Computed values

Formula & Space group & Case & Method & Remark & Result \\
\hline
zinc-blende GaAs & F$\bar{4}$3m, #216 & manganese on the gallium site, net charge 0, S = 2 spin state, roughly trigonal (C_3v) & DD-PBE0 on HSE06 geometries & - & net spin on all the As atoms -0.49 electrons; net spin on all the Ga atoms 0.10 electrons; net spin on all the Mn atoms 4.39 electrons \\
rutile GeO2 & P42/mnm & As on Ge's site next to F on O's site, charge +1, spin 1/2, about Cs symmetry & hybrid DFT (HSE06) & this charge is never the stable one & net spin on all the As atoms 0.34 electrons; net spin on all the F atoms 0.06 electrons; net spin on all the Ge atoms 0.04 electrons; net spin on all the O atoms 0.55 electrons \\